Simulation summary

Q: What does r2SCAN+rVV10//rev-vdW-DF2 give for SiH$_2$Br* → SiHBr* + H* on the Si-terminated NbSi$_2$(10-12) surface (remark: not checked against measurements)?
A: The energy of reaction with all species adsorbed separately is -0.40 eV.

Task: estimate the scalar-relativistic r2SCAN result for an isolated neutral Cr–Ni atom pair (lowest-energy state found, classical scattering from the repulsive branch, Cr incident on Ni at rest, as a function of laboratory energy) (remark: not checked against measurements).
Answer: nuclear stopping cross section per target atom at a projectile energy of 189 eV 285 eV Å², nuclear stopping cross section per target atom at a projectile energy of 566 eV 532 eV Å², nuclear stopping cross section per target atom at a projectile energy of 1886 eV 963 eV Å² and nuclear stopping cross section per target atom at a projectile energy of 5658 eV 1530 eV Å²

Q: What does a collision-limit estimate on ωB97M(2)//PBE0-D3(BJ) give for the gas-phase reaction PMe2(SH) → PMe2 + SH (remark: not checked against measurements)?
A: The maximum possible log10 k∞ at 200 °C, k∞ in s⁻¹ is -14.8, the maximum possible log10 k∞ at 300 °C, k∞ in s⁻¹ is -9.1 and the maximum possible log10 k∞ at 400 °C, k∞ in s⁻¹ is -5.2.

Q: What does B2GP-PLYP-D3(BJ)//ωB97X-D3(BJ) give for the gas-phase dissociation BH2(NHtBu) → BH2 + NHtBu (remark: not checked against measurements)?
A: The BDE(0 K) is 5.78 eV.

Task: estimate the r2SCAN+rVV10 result for RuO4 adsorbed on a full inhibitor layer of butanoic acid (bound by nPrCOOH → C4H7O2* + ½ H2; 6.1 per nm²), less one molecule per cell, on clean (111) facet of Cu (slab cell with a surface area of 1.48 nm²) (remark: it binds more strongly between the inhibitors; the adsorbed precursor is ionized, so this holds only at about one per cell).
Answer: d$_{min}$(O_molecule–H_inhibitor) 2.39 Å, precursor Ru height relative to the top of the undisturbed layer (highest heavy atom) -0.7 Å and adsorbate net charge from Bader analysis -0.59 e

Task: estimate the G0W0@r2SCAN + r2SCAN+rVV10 relaxation energies result for I on S's site in 2H-WS2 (P63/mmc) (remark: not converged with the cell's size; not checked against measurements).
Answer: E(+1/0) - E$_{VBM}$ 1.18 eV

Task: estimate the rev-vdW-DF2 result for an adatom of Ti on free-standing monolayer 2H-MoS2 (remark: such values missed their lab check).
Answer: E(+2/+1) - E$_{VBM}$ -0.08 eV, E$_{CBM}$ - E(+2/+1) 1.81 eV, CTL (+2/+1) w.r.t. vacuum -6.24 eV, E(+1/0) - E$_{VBM}$ 0.16 eV, donor ionization energy (+1/0) 1.57 eV and CTL (+1/0) w.r.t. vacuum -6.00 eV

Q: What does r2SCAN give for an O atom (bonded to 2 In and 2 Zn; 3.00 Å from the defect) at an O vacancy (charge +2; the missing O was bonded to 3 In and 1 Zn; nearest metals In at 2.3 Å, Zn at 2.5 Å, In at 2.7 Å, In at 3.2 Å and In at 3.3 Å) in amorphous indium-zinc oxide (1:2 In:Zn) (remark: such values missed their lab check; a learned potential made the glass)?
A: The ¹⁷O quadrupolar coupling constant C_Q is 2.78 MHz and the asymmetry parameter η of the electric field gradient tensor is 0.80.

Q: What does LAK give for Zr2Al (I4/mcm) (remark: not checked against measurements)?
A: The Fermi surface area (both spin channels included) is 22.4 Å⁻², the average carrier speed at the Fermi level is 3.92 ×10⁵ m/s and the Fermi-level DOS per atom is 0.836 states/(eV atom).

Q: What does r2SCAN + Landauer transport give for the Σ9 (221)[1-10] symmetric tilt grain boundary in bcc W (remark: this method missed its lab check; may not be converged)?
A: The RA product is 1.84 fΩ m², the mean probability of electron backscattering at the interface is 60.5 % and the areal Landauer conductance is 0.3285 ×10¹⁵ S/m².

Task: estimate the r2SCAN-D4//ωB97X-D3(BJ) result for the gas-phase dissociation GeCl(OEt) → Ge(OEt) + Cl (remark: not checked against measurements).
Answer: BDE(0 K) 4.33 eV

Q: What does PBEsol give for the anatase polymorph of TiO$_2$ with substitution of 2 Ti by La and 2 O by Cl in every 8 formula units (lowest-energy configuration found, relaxed to zero stress, space group P-1, parent anatase axes with a ≤ b) (remark: not checked against measurements; the anatase cell is probably only metastable; the anatase cell is partly reconstructed)?
A: The lattice parameter along the a axis is 3.898 Å, the cell length b is 3.907 Å, the c-axis length is 11.284 Å, the V/f.u. is 41.91 Å³ and the maximum deviation from 90° of the angles between lattice vectors is 10.6 degrees.